According to r²SCAN, an orthorhombic NiSe2(100) slab (12.1 Å film) has a mean nearest-neighbor separation of 2.365 Å, a geometric slab thickness excluding atomic radii of 11.60 Å and a minimum interatomic distance of 2.256 Å.
At the r²SCAN level, a Ni7Al3(010) slab (C2/m, No. 12) (7.3 Å film) shows a mean nearest-neighbor separation of 2.391 Å, a geometric slab thickness excluding atomic radii of 5.618 Å and a minimum interatomic distance of 2.333 Å.
According to r²SCAN, an AlB2-type BaGa2(11-20) slab (4.4 Å film) has a mean nearest-neighbor separation of 2.766 Å, a geometric slab thickness excluding atomic radii of 2.434 Å and a minimum interatomic distance of 2.362 Å.
At the HSE06+D3 level, an atomically thin sheet of MoSTe (Pmmn, No. 59) (2 layers) shows a mean nearest-neighbor separation of 2.483 Å, a vertical distance between the top and bottom atoms of 10.57 Å and an average interlayer spacing of 6.887 Å.
At the r²SCAN level, the (010) surface of MgTi5N6 (C2/m) (13.4 Å film) shows a mean nearest-neighbor separation of 2.057 Å, a geometric slab thickness excluding atomic radii of 11.95 Å and a minimum interatomic distance of 1.973 Å.
According to PBEsol, a (11-20) film of RaO (about 12 Å thick, with Ba for the outermost Ra) has a mean nearest-neighbor separation of 2.594 Å, a vertical distance between the top and bottom atoms of 9.770 Å and a substituent–host NN distance in the slab of 2.557 Å.
At the r²SCAN level, a V8Ru(110) slab (I4/mmm, No. 139) (6.3 Å film) shows a mean nearest-neighbor separation of 2.536 Å, a geometric slab thickness excluding atomic radii of 4.176 Å and a minimum interatomic distance of 2.523 Å.
According to r²SCAN, a MAX-phase Ti2GaC(11-20) slab (6.1 Å film) has a mean nearest-neighbor separation of 2.182 Å, a geometric slab thickness excluding atomic radii of 4.444 Å and a minimum interatomic distance of 1.993 Å.